First-principles data

| crystal | space group | case | theory | remark | result |
|---|---|---|---|---|---|
| CGaHf2 | P63/mmc | - | r²SCAN | - | density of states within about 0.2 eV of the Fermi level 0.271 states/eV per atom |
| selenium disulphide | P1 | In substituting for Se (InSe) (site 1 of 2), 1 of 12 replaced | mBEEF | - | largest spin moment on one atom 0.178 μB |
| CoMoRuSi3 | R3m | vanadium substituting for Mo (4-fold site), 1 of 6 replaced | r2SCAN+rVV10 | - | density of states within about 0.4 eV of the Fermi level 0.337 states/eV per atom |
| CaNi4Sb2 | P42/mnm | - | HSE06 | doubtful: it includes the strain energy of another functional's geometry | energy of formation -0.34 eV/atom |
| Y2IrRh | Fm-3m | Ni substituting for Ir, 1 in 8 | HSE06 | - | density of states within about 0.4 eV of the Fermi level 0.336 states/eV per atom |
| As5Ga4In4P3 | P3m1 | Sn substituting for P (SnP) (next to 3 Ga and 1 In), 1 of 9 replaced | HSE06 | - | substitution energy 1.63 eV |
| silver tricyanomethanide | Ima2, orthorhombic | Be replacing Ag, substituted fraction x = 1/4 | r2SCAN+D3(BJ) | - | lattice constant a 7.572 Å; lattice constant c 5.912 Å; mean distance from the doped site to its 3 nearest neighbours 1.604 Å; change in volume per atom -3.772 % |
| Ge2PdY2 | P4/mbm | - | rev-vdW-DF2 | - | density of states within about 0.4 eV of the Fermi level 0.592 states/eV per atom |